Simulation summary

r²SCAN gives Lu₂O₅Si (P2₁/c) (300 K) a phononic part of the thermal conductivity for heat flow along the crystallographic a axis of 3.0 W/(m K), a κ_L,b of 4.7 W/(m K) and a c-axis phonon thermal conductivity k_ph of 3.8 W/(m K). Measurements on Lu2O5Si (monoclinic C, C2/c) find a thermal conductivity of 5.3 W/(m K) (single crystal). Measurements on Lu2O5Si (monoclinic, C2/c) find a thermal conductivity of 4.9 W/(m K) (single crystal, 303 K, undoped).
r²SCAN gives Cr₃Cu₂GeS₈ (R3̄m) (300 K) (remark: metallic, and in good metals electrons carry most of the heat; the lattice part leaves out scattering by electrons, so may be too high) a phononic part of the thermal conductivity for heat flow along the crystallographic a axis of 13 W/(m K), a κ_L,b of 13 W/(m K) and a c-axis phonon thermal conductivity k_ph of 13 W/(m K).
r²SCAN predicts that Ba(BrO3)2 (C2/c) (at 300 K) has a phononic part of the thermal conductivity for heat flow along the crystallographic a axis of 1.4 W/(m K), a κ_L,b of 0.83 W/(m K) and a c-axis phonon thermal conductivity k_ph of 1.3 W/(m K).
r2SCAN+rVV10 predicts that As₄BeMgSn₂ (I4̄) (600 K) has a phononic part of the thermal conductivity for heat flow along the crystallographic a axis of 7.3 W/(m K), a κ_L,b of 7.3 W/(m K) and a c-axis phonon thermal conductivity k_ph of 6.6 W/(m K).
r²SCAN gives CdAsP (I212121) (at 600 K) a phononic part of the thermal conductivity for heat flow along the crystallographic a axis of 2.7 W/(m K), a κ_L,b of 1.6 W/(m K) and a c-axis phonon thermal conductivity k_ph of 1.8 W/(m K).
r²SCAN gives 15R-SZn (300 K) a lattice thermal conductivity of 33 W/(m K), an isotopically pure κ_ph of 36 W/(m K), a lattice thermal conductivity at a grain size of 100 nm of 9.9 W/(m K), a thermal diffusivity of the lattice of 17 mm²/s, a heat capacity at constant volume (C_v) of 1.91 MJ/(m³ K) and a heat-capacity-weighted anharmonic phonon linewidth as a percentage of frequency of 1.8. In experiments on SZn (zincblende, F-43m), the thermal conductivity is 26.4 W/(m K) (273 K, mineral).
r²SCAN gives D019 InNi₃ (600 K) (remark: metallic, and in good metals electrons carry most of the heat; the lattice part leaves out scattering by electrons, so may be too high) a phononic part of the thermal conductivity for heat flow along the crystallographic a axis of 2.1 W/(m K), a κ_L,b of 2.1 W/(m K) and a c-axis phonon thermal conductivity k_ph of 3.4 W/(m K).
r²SCAN predicts that BeF₆LuRb (P2₁/m) (600 K) has a lattice thermal conductivity of 1.3 W/(m K), an isotopically pure κ_ph of 1.3 W/(m K), a lattice thermal conductivity at a grain size of 100 nm of 1.2 W/(m K), a thermal diffusivity of the lattice of 0.45 mm²/s, a heat capacity at constant volume (C_v) of 2.92 MJ/(m³ K) and a heat-capacity-weighted anharmonic phonon linewidth as a percentage of frequency of 7.9.
r²SCAN gives SrGa2SnO6 (R-3) (at 600 K) a phononic part of the thermal conductivity for heat flow along the crystallographic a axis of 3.7 W/(m K), a κ_L,b of 3.7 W/(m K) and a c-axis phonon thermal conductivity k_ph of 1.9 W/(m K).
r²SCAN gives Ag2Ta4O11 (R-3c) (at 300 K) a phononic part of the thermal conductivity for heat flow along the crystallographic a axis of 1.3 W/(m K), a κ_L,b of 1.3 W/(m K) and a c-axis phonon thermal conductivity k_ph of 2.0 W/(m K).
r²SCAN gives Ca₂NbO₆Y (P2₁/c) (300 K) a lattice thermal conductivity of 2.7 W/(m K), an isotopically pure κ_ph of 2.7 W/(m K), a lattice thermal conductivity at a grain size of 100 nm of 2.3 W/(m K), a thermal diffusivity of the lattice of 1.1 mm²/s, a heat capacity at constant volume (C_v) of 2.54 MJ/(m³ K) and a heat-capacity-weighted anharmonic phonon linewidth as a percentage of frequency of 3.8.
r²SCAN predicts that AlCa₃Na₃P₄ (P6₃mc) (300 K) has a lattice thermal conductivity of 1.9 W/(m K), an isotopically pure κ_ph of 1.9 W/(m K), a lattice thermal conductivity at a grain size of 100 nm of 1.4 W/(m K), a thermal diffusivity of the lattice of 1.2 mm²/s, a heat capacity at constant volume (C_v) of 1.64 MJ/(m³ K) and a heat-capacity-weighted anharmonic phonon linewidth as a percentage of frequency of 2.7.
r²SCAN predicts that FeGaS₇Tb₃ (P6₃) (300 K) has a lattice thermal conductivity of 0.84 W/(m K), an isotopically pure κ_ph of 0.85 W/(m K), a lattice thermal conductivity at a grain size of 100 nm of 0.70 W/(m K), a thermal diffusivity of the lattice of 0.46 mm²/s, a heat capacity at constant volume (C_v) of 1.85 MJ/(m³ K) and a heat-capacity-weighted anharmonic phonon linewidth as a percentage of frequency of 5.5.
r²SCAN gives Ba2Mg2As2O (C2/m) (at 300 K) a phononic part of the thermal conductivity for heat flow along the crystallographic a axis of 2.4 W/(m K), a κ_L,b of 1.9 W/(m K) and a c-axis phonon thermal conductivity k_ph of 2.0 W/(m K).
r2SCAN+U predicts that Fe₂O₄Ti (C2/c) (300 K) has a lattice thermal conductivity of 3.8 W/(m K), an isotopically pure κ_ph of 3.8 W/(m K), a lattice thermal conductivity at a grain size of 100 nm of 3.0 W/(m K), a thermal diffusivity of the lattice of 1.3 mm²/s, a heat capacity at constant volume (C_v) of 2.92 MJ/(m³ K) and a heat-capacity-weighted anharmonic phonon linewidth as a percentage of frequency of 4.1.
r2SCAN+rVV10 predicts that Ga₃InSe₄ (P6₃mc) (300 K) has a phononic part of the thermal conductivity for heat flow along the crystallographic a axis of 16 W/(m K), a κ_L,b of 16 W/(m K) and a c-axis phonon thermal conductivity k_ph of 0.69 W/(m K).